DFT results

At the ωB97M-V/SMD//B3LYP-D4 level, the aqueous cleavage of the Si-H bond of SiH(SiH3)F-H (a cluster model of silicon) by HF (3 further explicit waters, etchant at 1 mol/L, associative path) (remark: this method missed its lab check) shows a Gibbs free energy of association of the separated reactants into the reactant complex at 25 °C of 25.9 kJ/mol, a free energy of the adduct intermediate relative to the isolated reactants at 25 °C of 31.4 kJ/mol, a Gibbs free energy of TS2 (Si–H bond cleavage with H transfer) relative to the separated reactants at 25 °C of 58.3 kJ/mol and a Gibbs free energy of the product complex relative to the separated reactants at 25 °C of -67.8 kJ/mol. At the LC-ωPBE-D3(BJ)/SMD//B3LYP-D4 level, Si–O bond cleavage in Si(OH)$_{3}$-OSi(OH)$_{3}$ (a cluster model of SiO$_{2}$) by H$_{3}$PO$_{4}$ in aqueous solution (no added explicit waters, c(etchant) = 1 mol dm⁻³, via an associative pathway) (remark: this method missed its lab check) shows a Gibbs free energy of association of the separated reactants into the reactant complex at 25 °C of -4.9 kJ/mol, a ΔG‡(TS1) vs. separated reactants (Si–O formation + H transfer, 25 °C) of 72.7 kJ/mol, a free energy of the adduct intermediate relative to the isolated reactants at 25 °C of 65.0 kJ/mol and a Gibbs free energy of the product complex relative to the separated reactants at 25 °C of 17.6 kJ/mol. According to PBE0-D3(BJ)/SMD//B3LYP-D4, the Ge-Ge bond oxidation of GeH(GeH$_{3}$)(OH)-GeH$_{3}$ (germanium cluster model) by H$_{2}$O$_{2}$ with HF in aqueous solution (stepwise oxidation by 1 molar preassociated etchant with 3 added explicit waters) (remark: this method missed its lab check) has a Gibbs free energy of association of the separated reactants into the reactant complex at 25 °C of 11.1 kJ/mol, a free energy of the adduct intermediate relative to the isolated reactants at 25 °C of 25.7 kJ/mol, a ΔG(25 °C) for separated reactants → TS2 (Ge–Ge and O–O cleavage with Ge–O formation and H transfer) of 123.2 kJ/mol and a Gibbs free energy of the product complex relative to the separated reactants at 25 °C of -350.7 kJ/mol. According to r2SCAN-D4/SMD//B3LYP-D4, the aqueous cleavage of the Si-Ge bond of Si(SiH3)2(OH)-GeH3 (a cluster model of SiGe) by OH⁻ (3 further explicit waters, etchant at 1 mol/L, associative path) (remark: this method missed its lab check) has a Gibbs free energy of association of the separated reactants into the reactant complex at 25 °C of -22.8 kJ/mol, a ΔG‡(TS1) vs. separated reactants (Si–O formation + H transfer, 25 °C) of 29.3 kJ/mol, a Gibbs energy change from the separated reactants to the first intermediate (adduct) at 25 °C of 4.6 kJ/mol, a second-intermediate free energy referenced to the free reactants (bond broken, entering group bonded to the centre, 25 °C) of -20.1 kJ/mol, a relative Gibbs energy of the third transition state (hydrogen transfer, 25 °C, separated reactants = 0) of -14.2 kJ/mol and a Gibbs free energy of the product complex relative to the separated reactants at 25 °C of -79.9 kJ/mol. According to ωB97M-V/SMD//B3LYP-D4, Si–O bond cleavage in SiF$_{3}$-OSiF$_{3}$ (a cluster model of SiO$_{2}$) by H$_{3}$PO$_{4}$ in aqueous solution (1 M etchant, 3 more waters treated explicitly, associative channel) (remark: this method missed its lab check) has a Gibbs free energy of association of the separated reactants into the reactant complex at 25 °C of 14.4 kJ/mol, a ΔG‡(TS1) vs. separated reactants (Si–O formation + H transfer, 25 °C) of 15.1 kJ/mol, a Gibbs energy change from the separated reactants to the first intermediate (adduct) at 25 °C of 0.0 kJ/mol, a free energy of the second transition state (formation of the Si–O bond) relative to the isolated reactants at 25 °C of 18.2 kJ/mol, a second-intermediate free energy referenced to the free reactants (adduct, 25 °C) of -8.3 kJ/mol and a free energy of TS3 with respect to the isolated reactants at 25 °C for Si–O bond cleavage with 2 hydrogen transfers of 31.4 kJ/mol. According to LC-ωPBE-D3(BJ)/SMD//B3LYP-D4, the aqueous cleavage of the In-O bond of InF2(H2O)-OIn(OH)2(H2O) (a cluster model of In2O3) by HF (3 further explicit waters, etchant at 1 mol/L, a path on which the metal first binds the new group) (remark: this method missed its lab check; includes the metal's uptake of water; the metal may hold too few waters; forms with a further bridge, which can be much lower, were left out) has a Gibbs free energy of association of the separated reactants into the reactant complex at 25 °C of -74.7 kJ/mol, a ΔG‡(TS1) vs. separated reactants (In–F formation, 25 °C) of -36.3 kJ/mol and a Gibbs free energy of the product complex relative to the separated reactants at 25 °C of -63.2 kJ/mol. According to LC-ωPBE-D3(BJ)/SMD//B3LYP-D4, the Si–Si oxidation reaction between the ClO⁻ anion and the SiH$_{2}$(OH)–SiH$_{3}$ molecular cluster model of silicon in water (3 additional explicit water molecules, 1 M etchant, single-step oxidation) (remark: this method missed its lab check) has a Gibbs free energy of association of the separated reactants into the reactant complex at 25 °C of 20.9 kJ/mol, a Gibbs energy of the transition state relative to the separated reactants (2 Si-O bonds form, Si-Si breaks and O-Cl breaks, 25 °C) of 44.1 kJ/mol and a Gibbs free energy of the product complex relative to the separated reactants at 25 °C of -483.4 kJ/mol. According to PBE0-D3(BJ)/SMD//B3LYP-D4, the aqueous reaction in which H$_{2}$O$_{2}$ oxidizes the germanium cluster model GeH(GeH$_{3}$)(OH)-H at its Ge–H bond (3 extra explicit H2O, [etchant] = 1 M, multistep oxidation pathway) (remark: this method missed its lab check) has a Gibbs free energy of association of the separated reactants into the reactant complex at 25 °C of 18.4 kJ/mol, a free energy of TS1 with respect to the isolated reactants at 25 °C (Ge–O formation with 2 H transfers) of 88.0 kJ/mol, a free energy of the adduct intermediate relative to the isolated reactants at 25 °C of 87.3 kJ/mol, a Gibbs free energy of TS2 (H–O bond formation, Ge–H and O–O bond cleavage) relative to the separated reactants at 25 °C of 143.4 kJ/mol and a Gibbs free energy of the product complex relative to the separated reactants at 25 °C of -363.7 kJ/mol. According to ωB97M-V/C-PCM//B3LYP-D4, the Si-Si bond of SiH(OH)-Si on an edge of an H-terminated ten-atom silicon cluster (a (100) surface model), oxidized by H$_{2}$O$_{2}$ in the presence of NH$_{3}$ in water (stepwise oxidation by 1 molar preassociated etchant with 3 added explicit waters) (remark: this method missed its lab check) has a Gibbs free energy of association of the separated reactants into the reactant complex at 25 °C of 21.6 kJ/mol, a ΔG‡(TS1) vs. separated reactants (Si–O formation, 25 °C) of 56.2 kJ/mol, a free energy of the adduct intermediate relative to the isolated reactants at 25 °C of 39.3 kJ/mol, a ΔG(25 °C) for separated reactants → TS2 (Si–Si and O–O cleavage with Si–O formation and H transfer) of 41.7 kJ/mol and a Gibbs free energy of the product complex relative to the separated reactants at 25 °C of -479.5 kJ/mol. According to LC-ωPBE-D3(BJ)/SMD//B3LYP-D4, the aqueous cleavage of the Si-Si bond of SiH-Si at a corner of a ten-atom cage cut from silicon and capped with H, as on a (111) face (a cluster model of silicon) by HF with H3O⁺ (extra explicit H2O: 3, etchant: 1 mol/L, preassociated, pathway: direct, no adduct) (remark: this method missed its lab check) has a Gibbs free energy of association of the separated reactants into the reactant complex at 25 °C of 28.9 kJ/mol, a free-energy barrier from the separated reactants for Si–F bond formation and Si–Si bond cleavage with 3 hydrogen transfers at 25 °C of 173.0 kJ/mol and a Gibbs free energy of the product complex relative to the separated reactants at 25 °C of -13.5 kJ/mol. According to PBE0-D3(BJ)/SMD//B3LYP-D4, the wet-etch reaction in which aqueous HF$_{2}$⁻ breaks the Si-Si bond of silicon modeled as a SiH$_{2}$(SiH$_{3}$)-SiH$_{3}$ cluster (no added explicit waters, c(etchant) = 1 mol dm⁻³, via an associative pathway) (remark: this method missed its lab check; with so few waters the separated reactants lie too high, so the etchant seems too reactive) has a Gibbs free energy of association of the separated reactants into the reactant complex at 25 °C of 29.9 kJ/mol, a ΔG‡(TS1) vs. separated reactants (Si–F formation, 25 °C) of 76.8 kJ/mol, a Gibbs energy change from the separated reactants to the first intermediate (adduct) at 25 °C of 52.7 kJ/mol, a second-intermediate free energy referenced to the free reactants (bond broken, entering group bonded to the centre, 25 °C) of 82.2 kJ/mol and a Gibbs free energy of the product complex relative to the separated reactants at 25 °C of -48.4 kJ/mol. According to ωB97M-V/C-PCM//B3LYP-D4, SiF$_{3}$–OSi(OH)$_{3}$ + H2O (aqueous Si–O cleavage, SiO$_{2}$ cluster model) (microsolvated with 1 extra H2O, in neat H2O, associative (via adduct)) (remark: this method missed its lab check) has a Gibbs free energy of association of the separated reactants into the reactant complex at 25 °C of 10.3 kJ/mol, a ΔG‡(TS1) vs. separated reactants (Si–O formation, 25 °C) of 20.6 kJ/mol, a Gibbs energy change from the separated reactants to the first intermediate (adduct) at 25 °C of 15.8 kJ/mol, a relative Gibbs energy of TS2 (hydrogen transfer, 25 °C, separated reactants as zero) of 33.6 kJ/mol, a second-intermediate free energy referenced to the free reactants (adduct, 25 °C) of 36.0 kJ/mol and an Int3 adduct free energy vs. free reactants (25 °C) of 30.8 kJ/mol.